compound	case	method	remark	result
dissociation of Al(N(CH$_3$)$_2$)(Me-amd)* into Al(Me-amd)* and N(CH$_3$)$_2$* on Al/Ir-terminated IrAl(110)	Me-amd: N,N'-dimethylacetamidinate	rev-vdW-DF2	this method puts whole depositions too far uphill	energy change of the surface reaction, each species adsorbed on its own 0.37 eV
the reaction SiH4* + Cl* → SiH3* + HCl* on Si-terminated C54-TiSi2(111) precovered with 7.3 Cl per nm²	1.36 nm² cell	RPBE//rev-vdW-DF2	not checked against measurements; the surface itself rearranges; the layer rearranges into a lower form than its reference; an adsorbed state may be short-lived; the layer has a lower arrangement that the search missed; may include a further rebuilding of the surface	energy change of the surface reaction, each species adsorbed on its own 0.13 eV
H loss from cyclo[CH$_2$CH$_2$CH$_2$CH$_2$CHCH]* to the surface, giving cyclo[CH$_2$CH$_2$CH$_2$CHCHCH]* + H*, on Ru(10$\bar{1}$5)	-	optB88-vdW//rev-vdW-DF2	not checked against measurements	energy change of the surface reaction, each species adsorbed on its own -0.63 eV
amorphous ZrO2	reaction Zr-O + H2 → Zr-H + H-O of one molecule with one Zr-O bond, lowest found in a search over such bonds	r2SCAN on r2SCAN+rVV10 geometries	the same calculation in r2SCAN+rVV10 missed its lab check on reaction energies; a learned potential made the glass; the search is unsure in glasses with a metal; the attacked bond doesn't fully break; includes a lasting rearrangement of the glass	net reaction energy E$_{rxn}$ (reference: molecule in vacuum and empty glass matrix, negative values favorable) 0.52 eV